## the gas-phase dissociative electron attachment e⁻ + InMe(OEt) → InMe⁻ + OEt
r2SCAN-D4//ωB97X-D3(BJ) results
remark: not checked against measurements; a structure keeps a stray imaginary mode
thermochemical threshold at 0 K: 1.58 eV

## fragmentation of an isolated NbCl₅(PH₃) molecule into NbCl₅⁻ and PH₃ upon electron attachment
PBE0-D3(BJ)//ωB97X-D3(BJ) results
remark: not checked against measurements
thermochemical threshold at 0 K: -2.53 eV

## MoO₂⁺ formation from gas-phase MoO₂S (e⁻ + MoO₂S → MoO₂⁺ + S + 2e⁻)
B2GP-PLYP-D3(BJ)//ωB97X-D3(BJ) results
remark: not checked against measurements; spin-contaminated
thermochemical threshold at 0 K: 13.08 eV

## the gas-phase dissociative electron attachment e⁻ + TiO → Ti⁻ + O
CCSD(T)//ωB97X-D3(BJ) results
remark: not checked against measurements; some of this molecule's thresholds have a large triples correction
thermochemical threshold at 0 K: 6.92 eV

## process e⁻ + TaF(NH₂) → TaF + NH₂⁻ (dissociative attachment, gas phase)
PBE0-D3(BJ)//ωB97X-D3(BJ) results
remark: not checked against measurements; a ground state's spin is unsure
thermochemical threshold at 0 K: 4.00 eV

## electron-impact fragmentation of AsH₂(NH₂) gas into the cation AsH(NH₂)⁺ and the atomic anion H⁻
ωB97M-V//ωB97X-D3(BJ) results
remark: not checked against measurements
thermochemical threshold at 0 K: 9.46 eV

## dissociative electron attachment to gas-phase FeCl₂ yielding FeCl⁻ + Cl
PBE0-D3(BJ)//ωB97X-D3(BJ) results
remark: not checked against measurements
thermochemical threshold at 0 K: 3.12 eV

## FeO⁺ formation from gas-phase FeOF (e⁻ + FeOF → FeO⁺ + F + 2e⁻)
PBE0-D3(BJ)//ωB97X-D3(BJ) results
remark: not checked against measurements; a ground state's spin is unsure
thermochemical threshold at 0 K: 13.52 eV